First-principles data

formula  space group  method  result
NaICl4  P4/mcc  r2SCAN meta-GGA  high-frequency relative permittivity 3.72; min. optical phonon freq. -22 1/cm; max. Gamma-point phonon frequency (incl. LO/TO splitting) 304 1/cm
AgBiO₂  No. 11  r2SCAN meta-GGA  high-frequency relative permittivity 5.72; min. optical phonon freq. 56 1/cm; max. Gamma-point phonon frequency (incl. LO/TO splitting) 625 1/cm
Li2HfF6  P-31m  r2SCAN meta-GGA  high-frequency relative permittivity 2.23; min. optical phonon freq. 157 1/cm; max. Gamma-point phonon frequency (incl. LO/TO splitting) 607 1/cm; total width of the hyperbolic bands 130 1/cm; lowest polar transverse optical phonon frequency ωTO 157 1/cm
beta-InGaO₃  -  r2SCAN meta-GGA  high-frequency relative permittivity 3.86
NaCaN  P4/nmm  r2SCAN meta-GGA  high-frequency relative permittivity 5.86; lowest optical phonon frequency at Γ 70 1/cm; max. Gamma-point phonon frequency (incl. LO/TO splitting) 516 1/cm; mean wavenumber of the polar vibrational modes 76 1/cm
Ta₉O₂₁(PO₄)  No. 82  r2SCAN meta-GGA  high-frequency relative permittivity 4.46; min. optical phonon freq. 15 1/cm; max. Gamma-point phonon frequency (incl. LO/TO splitting) 1119 1/cm; refractive index for light polarised along the slowest principal axis 2.12; maximum principal value of the tantalum Born effective charge tensor 9.86 e
VReO₆  No. 1  r2SCAN meta-GGA  high-frequency relative permittivity 5.82; min. optical phonon freq. 91 1/cm; max. Gamma-point phonon frequency (incl. LO/TO splitting) 1033 1/cm; refractive index for light polarised along the slowest principal axis 2.71; maximum principal value of the vanadium Born effective charge tensor 8.84 e
RbBe2F5  P321  r2SCAN meta-GGA  high-frequency relative permittivity 1.85
Ac₂Zr₃O₉  No. 51  r2SCAN meta-GGA  high-frequency relative permittivity 4.34; lowest optical phonon frequency at Γ 36 1/cm; max. Gamma-point phonon frequency (incl. LO/TO splitting) 803 1/cm; mean wavenumber of the polar vibrational modes 98 1/cm
Ba₂Bi₂O₅  No. 55  r2SCAN meta-GGA  high-frequency relative permittivity 6.26; lowest optical phonon frequency at Γ 49 1/cm; max. Gamma-point phonon frequency (incl. LO/TO splitting) 596 1/cm
MgSn(BO3)2  R-3  r2SCAN meta-GGA  high-frequency relative permittivity 3.17; lowest optical phonon frequency at Γ 218 1/cm; max. Gamma-point phonon frequency (incl. LO/TO splitting) 1413 1/cm
NaAlSiO₄  No. 9  HSE06 hybrid DFT  high-frequency relative permittivity 2.27; lowest optical phonon frequency at Γ 59 1/cm; max. Gamma-point phonon frequency (incl. LO/TO splitting) 1114 1/cm; Pekar factor 1/ε∞ − 1/ε_0 0.265